Computed values

r²SCAN gives Pd at the [-111] Σ13 (431) symmetric tilt grain boundary in fcc Cu (substituting on the most open Cu site, one solute atom per 0.98 nm²) (remark: this method missed its lab check) a segregation energy ΔE_seg from a bulk Cu substitutional site (negative if bound) of -0.33 eV. HSE06 ΔSCF on r²SCAN+rVV10 geometries gives a C atom (in C2H3O2; bonded to 3 H and C) of reacted acetic acid (split into C2H3O2 (on Ti) and H (on O)) on clean rutile TiO2(110) (coverage 0.87 per nm²) (remark: other products may be lower) a C 1s core-level binding energy (CLBE, from the surface's pre-adsorption vacuum level, aligned to one measured peak) of 291.32 eV.